First-principles data

formula	space group	system	functional	remark	result
IrAl	Pm-3m	substitutional Pt on the Al site	optB86b-vdW on r²SCAN geometries	not checked against measurements; may not be converged with the cell's size	Pt impurity formation energy, referenced to bulk Pt and bulk Al 2.43 eV
Ni2Si	Pnma	Br bound to the Si vacancy, Si vacancy creation plus Br insertion beside 10 Ni, chemical potentials set by Br2 gas and pure silicon	PBEsol on rescaled r²SCAN geometries	not checked against measurements	solution energy E_sol excluding zero-point energy 4.20 eV; solution energy E_sol with r²SCAN ZPE 4.22 eV
NbSi2	P6222	Ta on Si's site, rich limits set by the pure elements or spontaneous vacancies, ignoring other compounds	RPBE on r²SCAN geometries	not checked against measurements	solution energy of Ta under Nb-rich conditions, relative to bulk Ta 1.14 eV; solution energy of Ta under Si-rich conditions, relative to bulk Ta 1.93 eV
an extra Ir atom in amorphous SiOₓ with x = 1.75	-	charge 0, mean over cells' lowest sites	r²SCAN+rVV10 on r²SCAN geometries	not checked against measurements; the glass is a bond-switching model	dissolution energy relative to bulk Ir 2.96 eV; solution energy relative to an isolated Ir atom -4.62 eV
In atom inserted into amorphous W2C	-	starting positions at the largest voids, after relaxation, mean over sites	RPBE on r²SCAN geometries	not checked against measurements; a learned potential made the glass; an estimate, as the glass settled further at some sites	dissolution energy relative to bulk In 2.47 eV
Ru2Al3	I4/mmm	Br bound to the Ru vacancy, Br with 4 Ru and 5 Al neighbors, one Al leaving its site to form the antisite Al_Ru, incl. vacancy formation, μ_Br from Br2(g), μ_Ru from pure Ru	PBEsol on rescaled r²SCAN geometries	not checked against measurements	solution energy E_sol excluding zero-point energy 3.60 eV; solution energy E_sol with r²SCAN ZPE 3.63 eV
NbAl3	I4/mmm	substitutional Ag on the Nb site, rich limits from the elemental reference phases or the onset of spontaneous vacancy formation, neglecting secondary compound phases	optB86b-vdW on r²SCAN geometries	not checked against measurements	solution energy of Ag under Nb-rich conditions, relative to bulk Ag 2.38 eV; solution energy of Ag under Al-rich conditions, relative to bulk Ag 0.70 eV
interstitial Ge atom in porous organosilicate glass (SiCOH) with two methyls per three Si atoms	-	charge state q = +2, electron chemical potential at midgap, average over the cells' most stable sites	HSE06 on r²SCAN geometries	not checked against measurements; the glass is a bond-switching model	solution energy relative to an isolated Ge atom 0.44 eV
MoN	Pnma	substitutional Re on the Mo site, rich limits from the elemental reference phases or the onset of spontaneous vacancy formation, neglecting secondary compound phases	r²SCAN	not checked against measurements; the perfect host can distort, which makes this less sure	solution energy of Re under Mo-rich conditions, relative to bulk Re 1.30 eV; solution energy of Re under N-rich conditions, relative to bulk Re 0.28 eV
Al3Sc	Pm-3m	substitutional Y on the Al site	PBEsol on r²SCAN geometries	not checked against measurements	Y impurity formation energy, referenced to bulk Y and bulk Al 1.74 eV
RhSi	Pnma	substitutional Co on the Rh site, rich limits from the elemental reference phases or the onset of spontaneous vacancy formation, neglecting secondary compound phases	RPBE on r²SCAN geometries	not checked against measurements	solution energy of Co under Rh-rich conditions, relative to bulk Co 0.83 eV; solution energy of Co under Si-rich conditions, relative to bulk Co -0.75 eV
interstitial W solute atom in organically modified silicate glass (SiCOH) with two methyl groups to every three Si	-	charge state q = +1, electron chemical potential at midgap, average over the cells' most stable sites	r²SCAN	not checked against measurements; the glass is a bond-switching model	dissolution energy relative to bulk W 5.52 eV; solution energy relative to an isolated W atom -2.40 eV
WC	P-6m2	P trapped at a vacancy of W, P next to 3 C and 1 W, including the vacancy's formation, P taken from PH3 with release of H2, removed W referred to the pure element	RPBE on rescaled r²SCAN geometries	not checked against measurements	solution energy E_sol excluding zero-point energy 5.54 eV; solution energy E_sol with r²SCAN ZPE 5.36 eV
RuO2	P4_2/mnm	B bound to the Ru vacancy, B coordinated by 3 O, vacancy formation energy included, B from B2H6 releasing H2, removed Ru referenced to elemental Ru	PBEsol on rescaled r²SCAN geometries	not checked against measurements; run without spin, though r2SCAN would give the crystal moments	solution energy E_sol excluding zero-point energy -1.14 eV; solution energy E_sol with r²SCAN ZPE -1.42 eV
NbN	P-6m2	substitutional La on the Nb site	r²SCAN	not checked against measurements	La impurity formation energy, referenced to bulk La and bulk Nb 4.10 eV
an extra Sb atom in amorphous W39Si23N38	-	relaxed from the largest voids, mean over sites	RPBE on r²SCAN geometries	not checked against measurements; a learned potential made the glass; the glass settled further at some sites	dissolution energy relative to bulk Sb 1.44 eV
IrO2	P4_2/mnm	substitutional Hf on the Ir site, rich limits from the elemental reference phases or the onset of spontaneous vacancy formation, neglecting secondary compound phases	PBEsol on r²SCAN geometries	not checked against measurements	solution energy of Hf under Ir-rich conditions, relative to bulk Hf -6.85 eV; solution energy of Hf under O-rich conditions, relative to bulk Hf -9.50 eV
Hf	P63/mmc	Rh on Hf's site	RPBE on r²SCAN geometries	not checked against measurements	dissolution energy of Rh, referenced to bulk Rh -0.52 eV
interstitial Mo in a-SiCN:H with 21 at.% H	-	charge state q = +3, electron chemical potential at midgap, average over the cells' most stable sites	DD-PBE0 on r²SCAN geometries	not checked against measurements; the glass is a bond-switching model; the guest binds to a flaw of the glass in some cells; the glass settled further in some cells	solution energy relative to an isolated Mo atom -1.19 eV
Ti2CN	I4_1/amd	Cl bound to the N vacancy, Cl adjacent to 6 Ti, 8 C, 4 N (vacancy creation included, Cl2(g) reservoir, removed N to the pure element)	r²SCAN	not checked against measurements	solution energy E_sol excluding zero-point energy 3.44 eV; heat of solution with zero-point correction 3.48 eV
TaN	P-62m	substitutional Sn on the Ta site, most stable of the symmetry-inequivalent sites	optB86b-vdW on r²SCAN geometries	not checked against measurements; may not be converged with the cell's size	Sn impurity formation energy, referenced to bulk Sn and bulk Ta 3.96 eV
AuAl2	Fm-3m	substitutional Si on the Au site	r²SCAN	not checked against measurements	Si impurity formation energy, referenced to bulk Si and bulk Au 1.39 eV
Ni atom inserted into amorphous Y2O3	-	charge state q = +2, electron chemical potential at midgap, average over the cells' most stable sites	DD-PBE0 on r²SCAN geometries	not checked against measurements; a learned potential made the glass; the glass settled further in some cells	solution energy relative to an isolated Ni atom -3.23 eV
RuTi	Pm-3m	substitutional Cd on the Ti site, rich limits from the elemental reference phases or the onset of spontaneous vacancy formation, neglecting secondary compound phases	RPBE on r²SCAN geometries	not checked against measurements; may not be converged with the cell's size	solution energy of Cd under Ru-rich conditions, relative to bulk Cd 0.53 eV; solution energy of Cd under Ti-rich conditions, relative to bulk Cd 2.01 eV